{"compound": "bond-breaking step that turns adsorbed Ti(NH)Cl2 into adsorbed TiNCl2 plus hydrogen adatom on N/Ti-terminated TiN(100)", "method": "optB88-vdW//rev-vdW-DF2", "remark": "this method puts whole depositions too far uphill", "reaction energy at infinite separation of the adsorbed species [eV]": 0.62}
{"compound": "bare (110) face of molybdenum", "system": "reaction Ru(EtCp)(NC4H4) → Ru(EtCp)* + NC4H4* (Ru(EtCp)(NC4H4) = (ethylcyclopentadienyl)(pyrrolyl)ruthenium), 1.12 nm² of surface per supercell", "method": "rev-vdW-DF2//r2SCAN+rVV10", "remark": "not checked against measurements", "annealed-surface reaction energy, separated reactants to adsorbed products [eV]": -4.26}
{"compound": "bare Ru(0001)", "system": "reaction Ru(dmbd)(CO)3 → Ru(dmbd)(CO)2* + CO* (Ru(dmbd)(CO)3 = tricarbonyl(2,3-dimethylbutadiene)ruthenium) at a full inhibitor layer of butanal (bound by butanal → C4H7O* + ½ H2; 3.8 per nm²), 1.57 nm² cell", "method": "optB88-vdW//r2SCAN+rVV10", "remark": "not checked against measurements; the inhibitors move aside, over an unknown barrier", "energy of the adsorbed products relative to the separated reactants [eV]": -0.90}
{"compound": "dried amorphous SiO2, with strained, exposed Si and 1.4 free OH per nm²", "system": "reaction O-H* + Hf(NMe2)4 → O-Hf(NMe2)3* + HNMe2 (Hf(NMe2)4 = tetrakis(dimethylamido)hafnium) at a full inhibitor layer of butanethiol (bound by BuSH → C4H9S* + H*; 0.7 per nm²), 1.45 nm² cell", "method": "rev-vdW-DF2//r2SCAN+rVV10", "remark": "not checked against measurements; one patch of a glass that a learned potential made; the slab has a lower form", "energy of the adsorbed products relative to the separated reactants [eV]": -2.02, "reaction energy from the separated reactants to the separated products [eV]": -1.47}
{"compound": "Cu2O(100) with 5.6 bridging OH/nm² (model of native copper oxide)", "system": "reaction OH* + BuPO3H2 → O2P(OH)Bu* + H2O (BuPO3H2 = butylphosphonic acid), 1.43 nm² of surface per supercell", "method": "optB88-vdW//r2SCAN+rVV10", "remark": "not checked against measurements", "energy of the adsorbed products relative to the separated reactants [eV]": -1.08, "reaction energy from the separated reactants to the separated products [eV]": -0.97, "E(separated products) − E(separated reactants), with the surface annealed [eV]": -1.17, "by-product desorption energy [eV]": 0.10}
{"compound": "Si(100)-(2×1) surface with every surface dimer terminated by one F per atom", "system": "etch step (*Ge)2SiF2 → the surface without it + SiF2(g) (SiF2 leaving; once the site has reacted with 1 F2; Ge in place of two of the site's Si neighbours), periodic surface cell, 1.18 nm² in area", "method": "HSE06-D3(BJ)//r2SCAN+rVV10 with a ωB97M-V cluster correction", "remark": "r2SCAN+rVV10 missed its lab check on desorption", "ΔE_rxn (to separated products) [eV]": 2.83, "E_des of the gaseous product [eV]": 0.55}
{"compound": "amorphous HfO2 surface with an OH density of 6.7 nm⁻²", "system": "reaction Hf(NEtMe)4 → HfC12H32N4(H)* (in which the surface's O-H bond parts, with what it took from the surface in brackets; Hf(NEtMe)4 = tetrakis(ethylmethylamido)hafnium) at a full inhibitor layer of butanethiol (bound by BuSH + OH* → C4H9S* + H2O; 3.3 per nm²), 1.19 nm² of surface per supercell", "method": "rev-vdW-DF2//r2SCAN+rVV10", "remark": "not checked against measurements; one patch of a glass that a learned potential made", "energy of the adsorbed products relative to the separated reactants [eV]": -1.13}
{"compound": "reaction Al(CH3CH(CH2)CH3)3I* + Cu* → Al(CH3CH(CH2)CH3)2I* + Cu(CH3CH(CH2)CH3)* on Al-terminated θ-CuAl2(001)", "method": "RPBE//rev-vdW-DF2", "remark": "this method puts whole depositions too far uphill; the surface itself rearranges", "reaction energy at infinite separation of the adsorbed species [eV]": -0.49}
{"compound": "NH2/NH-terminated amorphous Si3N4 (4.3 NH2/nm², 4.3 NH/nm²)", "system": "reaction tBuCOOH → O2CtBu* + H* (by O-H scission, opening one of the surface's Si-N bonds; tBuCOOH = pivalic acid), 1.16 nm² of surface per supercell", "method": "HSE06-D3(BJ)//r2SCAN+rVV10", "remark": "not checked against measurements; its edge-sharing tetrahedra may be unusually reactive; one patch of a glass that a learned potential made; the slab has a lower form", "energy of the adsorbed products relative to the separated reactants [eV]": -1.32}
{"compound": "elementary step CH2OH* + * → CH2* + OH* on Ir(211)", "method": "rev-vdW-DF2", "remark": "not checked against measurements", "reaction energy at infinite separation of the adsorbed species [eV]": -0.84}
{"compound": "Si0.5Ge0.5(100)-(2×1):H (1 H per dimer atom)", "system": "reaction Si-H* + SiH2Cl2 → Si-Cl* + SiH3Cl, 1.22 nm² of surface per supercell", "method": "rev-vdW-DF2//r2SCAN+rVV10", "remark": "not checked against measurements; one random arrangement of the alloy", "energy of the adsorbed products relative to the separated reactants [eV]": -0.26, "reaction energy from the separated reactants to the separated products [eV]": -0.03, "by-product desorption energy [eV]": 0.23}
{"compound": "reaction H2* + O* → OH* + H* on Ru/Si-terminated CsCl-type RuSi(110)", "method": "rev-vdW-DF2", "remark": "not checked against measurements", "reaction energy at infinite separation of the adsorbed species [eV]": -0.05}
{"compound": "dissociation of adsorbed Ta(NH3)Cl2 to adsorbed TaCl2 and NH3 on N-terminated ε-TaN(10-11)", "method": "optB88-vdW//rev-vdW-DF2", "remark": "this method puts whole depositions too far uphill", "reaction energy at infinite separation of the adsorbed species [eV]": -0.48}
{"compound": "clean (010) facet of NiSi (space group No. 62, Pnma setting, b shortest)", "system": "etch step Cl2(g) → Cl (on 1 Si) + Cl (on 2 Ni) (Cl2 breaking its Cl-Cl bond), periodic surface cell, 1.13 nm² in area", "method": "r2SCAN+rVV10", "remark": "not checked against measurements; the surface is metastable, as it has a lower form", "energy change from the separated reactants to the product [eV]": -4.50}
{"compound": "reaction Cu(cyclo[CH2CH2CHCHCH2CHCHCH])(hfac)* → Cu(hfac)* + cyclo[CH2CH2CHCHCH2CHCHCH]* on Cu(111)", "system": "hfac: hexafluoroacetylacetonate", "method": "rev-vdW-DF2", "remark": "this method puts whole depositions too far uphill", "reaction energy at infinite separation of the adsorbed species [eV]": 0.10}
{"compound": "bond-breaking step that turns adsorbed CoCl2 into adsorbed CoCl plus chlorine adatom on Co/Si-terminated CoSi2(110)", "method": "r2SCAN+rVV10//rev-vdW-DF2", "remark": "this method puts whole depositions too far uphill", "reaction energy at infinite separation of the adsorbed species [eV]": -1.00}
{"compound": "SiClF(ads) → SiCl(ads) + F(ads) on TiSi2(111) (C54 phase, Si termination, Si precoverage 17.6 nm⁻²)", "system": "slab area 1.36 × 10⁻¹⁴ cm² per cell", "method": "RPBE//rev-vdW-DF2", "remark": "not checked against measurements; the surface itself rearranges; the layer rearranges into a lower form than its reference; an adsorbed state may be short-lived; the layer has a lower arrangement that the search missed; the search may have missed a lower arrangement of the layer", "reaction energy at infinite separation of the adsorbed species [eV]": 0.30}
{"compound": "Rh(CH2CHCH2)(CO)* decomposition to Rh(CH2CHCH2)* + CO* on an Si-terminated MnP-type RhSi(011) slab with axes labelled so that b < a < c", "method": "r2SCAN+rVV10//rev-vdW-DF2", "remark": "this method puts whole depositions too far uphill", "reaction energy at infinite separation of the adsorbed species [eV]": 0.49}
{"compound": "formation of MoI* and HI* from MoI2* and H* on the (001) facet of β-Mo2N terminated by both molybdenum and nitrogen", "method": "rev-vdW-DF2", "remark": "this method puts whole depositions too far uphill; the program warned about an electronic state", "reaction energy at infinite separation of the adsorbed species [eV]": 2.21}
{"compound": "formation of surface-bound Al(N(CH3)2) and N(CH3)2 fragments from adsorbed Al(N(CH3)2)2 on the (110) face of CoAl terminated by aluminum and cobalt", "method": "RPBE//rev-vdW-DF2", "remark": "this method puts whole depositions too far uphill", "reaction energy at infinite separation of the adsorbed species [eV]": -0.06}
{"compound": "dissociation of adsorbed C2H2 into adsorbed CHC and an adsorbed H atom on Ni-terminated δ-Ni2Si(100) (axes b < a < c)", "method": "optB88-vdW//rev-vdW-DF2", "remark": "not checked against measurements", "reaction energy at infinite separation of the adsorbed species [eV]": 0.57}
{"compound": "elementary step cyclo[C(CHCH)CCHCHCH]* → cyclo[C(CHC)CCHCHCH]* + H* on the Rh(211) surface", "method": "rev-vdW-DF2", "remark": "not checked against measurements", "reaction energy at infinite separation of the adsorbed species [eV]": -0.07}
{"compound": "bare W(110)", "system": "reaction Ta(NtBu)(NMe2)3 → Ta(NtBu)(NMe2)2* + NMe2* (Ta(NtBu)(NMe2)3 = (tert-butylimido)tris(dimethylamido)tantalum), 1.13 nm² cell", "method": "rev-vdW-DF2//r2SCAN+rVV10", "remark": "not checked against measurements", "energy of the adsorbed products relative to the separated reactants [eV]": -4.29}
{"compound": "bare TiO2 anatase (001)", "system": "etch step HF(g) → F (on 1 Ti) + H (on 1 O) (HF splitting its H-F bond, starting over Ti and O), periodic surface cell, 1.28 nm² in area", "method": "r2SCAN+rVV10", "remark": "not checked against measurements", "energy change from the separated reactants to the product [eV]": -2.65}
{"compound": "amorphous SiN:H network in which H makes up 20% of the atoms (Si44N62H26 cell)", "system": "reaction Si-H + H2 → Si-H + H2 of one molecule with one Si-H bond, single site chosen for low TS energy, bond length: 1.48 Å, attacked Si coordination: 1 H + 3 N, leaving H coordination: 1 Si", "method": "r2SCAN on r2SCAN+rVV10 geometries", "remark": "the same calculation in r2SCAN+rVV10 missed its lab check on reaction energies; the glass is a bond-switching model; an exchange, so it measures only a rearrangement of the glass", "ΔE_rxn (vs. free molecule + empty glass, by-product removed to the gas phase, negative = favourable) [eV]": 0.00}
{"compound": "Y2Si2O7 in the amorphous state", "system": "reaction Y-O + HF → Y-F + H-O of one molecule with one Y-O bond, at one representative 2.19 Å Y–O bond, attacked Y coordinated by 7 O, leaving O by 1 Si and 2 Y at 97° and 123° to that bond", "method": "PBE0-D3(BJ) on r2SCAN+rVV10 geometries", "remark": "the same calculation in r2SCAN+rVV10 missed its lab check on reaction energies; a learned potential made the glass; other bonds change too; the search is unsure in glasses with a metal; the molecule falls apart with no barrier; the attacked bond doesn't fully break", "reaction energy relative to the gas-phase molecule and the pristine glass (negative = exothermic) [eV]": -0.38}
{"compound": "SiCl2N(CH3)2(a) → N(CH3)2(a) + SiCl2(a) at the Si-terminated NiSi2(111) surface", "method": "optB88-vdW//rev-vdW-DF2", "remark": "not checked against measurements", "reaction energy at infinite separation of the adsorbed species [eV]": 0.18}
{"compound": "the reaction MoF5* + SiI3* → MoF4* + SiFI3* on Si-terminated Mo3Si(110)", "method": "rev-vdW-DF2", "remark": "this method puts whole depositions too far uphill; a bond is so stretched that an adsorbate may be little more than its pieces", "reaction energy at infinite separation of the adsorbed species [eV]": -0.71}
{"compound": "amorphous MoO3 surface bearing 4.1 OH groups per square nanometer, a model of the native oxide on Mo metal", "system": "reaction C3H9OSi* + H* → C3H10OSi at a full inhibitor layer of (dimethylamino)trimethylsilane (bound by SiMe3(NMe2) + H* → SiC3H9* + C2H7N; 2.7 per nm²), 1.46 nm² of surface per supercell", "method": "HSE06-D3(BJ)//r2SCAN+rVV10", "remark": "r2SCAN+rVV10 missed its lab check on layers' densities and losses; one patch of a glass that a learned potential made", "reaction energy ΔE, products in the adsorbed state [eV]": 0.25, "reaction energy with products at infinite separation [eV]": 0.83, "by-product desorption energy [eV]": 0.58}
{"compound": "dissociation step Zn(C2H5)(a) → Zn(a) + C2H5(a) on nickel (111)", "method": "rev-vdW-DF2", "remark": "this method puts whole depositions too far uphill", "reaction energy at infinite separation of the adsorbed species [eV]": 0.03}
{"compound": "the reaction Al(CH3CH(CH2)CH3)2(EtCp)* → Al(CH3CH(CH2)CH3)2* + (EtCp)* on Al-terminated RuAl(100)", "method": "optB88-vdW//rev-vdW-DF2", "remark": "this method puts whole depositions too far uphill", "reaction energy at infinite separation of the adsorbed species [eV]": 0.09}
{"compound": "the reaction AlFI3* → AlI3* + F* on Al-terminated Al3Ta(110)", "method": "rev-vdW-DF2", "remark": "this method puts whole depositions too far uphill; an adsorbate has partly split", "reaction energy at infinite separation of the adsorbed species [eV]": -0.41}